Computed values

underdense amorphous InGaZnO₄ of density 5.53 g/cm³, O atom (bonded to 2 Ga and 1 Zn; 2.46 Å from the defect) at an O vacancy holding one H (charge -1; as H on metal; the missing O was bonded to 2 In and 1 Ga; nearest metals In at 1.4 Å, In at 2.1 Å, Ga at 2.7 Å, Ga at 3.2 Å and Zn at 3.2 Å) by LAK on r²SCAN geometries (remark: such values missed their lab check; a learned potential made the glass; it may ionize in a larger cell; metals trap two of the electrons, and in HSE06 such forms are almost never as stable as charge +1) => nuclear quadrupole coupling constant C_Q of ¹⁷O -3.69 MHz